{"formula": "hexagonal LiCl", "sg": "P6_3mc", "xc": "r2SCAN+rVV10", "density ρ [g/cm3]": 1.75, "signed distance to the hull of all other phases (positive above) [meV per atom]": 19, "cohesion energy [eV atom⁻¹]": 3.57, "experiment": "LiCl (NaCl type, Fm-3m): cohesive energy 3.58 eV per atom; LiCl (rock-salt, Fm-3m): density 2.068 g/cm³ (298 K)"}